Computed values

low-density a-InGaZnO$_{4}$ model with ρ = 5.53 g·cm⁻³, In atom (bonded to 5 O; 3.90 Å from the defect) at an O vacancy (charge +2; the missing O was bonded to 2 In, 1 Ga and 1 Zn; nearest metals Ga at 2.0 Å, Zn at 2.0 Å, In at 2.2 Å, In at 2.7 Å and In at 2.8 Å) by HSE06 on r2SCAN geometries (remark: such values missed their lab check, which had only other elements; a learned potential made the glass) → ¹¹⁵In NQCC (C_Q) 293 MHz